Q: What does G0W0@ωB97X-D3(BJ)//ωB97X-D3(BJ) give for gaseous SiMe3(NHMe) (name: trimethyl(methylamino)silane) (remark: not checked against measurements)?
A: The binding energy of occupied level 10 (counted from the highest, with levels of like energy grouped) is 21.6 eV, the binding energy of occupied level 11 (counted from the highest, with levels of like energy grouped) is 22.0 eV, the binding energy of occupied level 12 (counted from the highest, with levels of like energy grouped) is 22.9 eV and the binding energy of occupied level 13 (counted from the highest, with levels of like energy grouped) is 27.0 eV.

Q: What does G0W0@ωB97X-D3(BJ)//ωB97X-D3(BJ) give for gaseous SeCl(SMe) (name: chloro(methanethiolato)selenium) (remark: not checked against measurements)?
A: The binding energy of occupied level 10 (counted from the highest, with levels of like energy grouped) is 22.5 eV, the binding energy of occupied level 11 (counted from the highest, with levels of like energy grouped) is 24.8 eV and the binding energy of occupied level 12 (counted from the highest, with levels of like energy grouped) is 26.0 eV.

Task: estimate the G0W0@ωB97X-D3(BJ)//ωB97X-D3(BJ) result for gaseous CH3CHF2 (name: 1,1-difluoroethane) (remark: not checked against measurements).
Answer: binding energy of occupied level 10 (counted from the highest, with levels of like energy grouped) 22.0 eV, binding energy of occupied level 11 (counted from the highest, with levels of like energy grouped) 25.4 eV, binding energy of occupied level 12 (counted from the highest, with levels of like energy grouped) 37.4 eV and binding energy of occupied level 13 (counted from the highest, with levels of like energy grouped) 38.9 eV

Task: estimate the G0W0@ωB97X-D3(BJ)//ωB97X-D3(BJ) result for gaseous SiCl3(NH2) (name: aminotrichlorosilane) (remark: not checked against measurements).
Answer: binding energy of occupied level 10 (counted from the highest, with levels of like energy grouped) 25.4 eV, binding energy of occupied level 11 (counted from the highest, with levels of like energy grouped) 26.4 eV and binding energy of occupied level 12 (counted from the highest, with levels of like energy grouped) 27.8 eV